Computed values

HSE06 predicts that PbRhTiLi (F4̄3m) (at a pressure of 10 GPa) has an average volume per atom of 15 Å^3/atom. SG4 gives Ti₃ZrSi₄ (Cm) (under uniaxial strain of +1% in the [100] direction) a D(E) averaged from about 0.2 eV below to about 0.2 eV above E_F of 0.376 states/eV per atom, a strain energy E_s of 0.682 meV/atom and an applied uniaxial stress (σ > 0 for tension) of 1.603 GPa. HSE06 gives TaZrSi (P6̄2m) a D(E) averaged from about 0.2 eV below to about 0.2 eV above E_F of 0.786 states/eV per atom. HSE06 predicts that InAgAuY (F4̄3m) has a theoretical bandgap energy of 0.0 eV.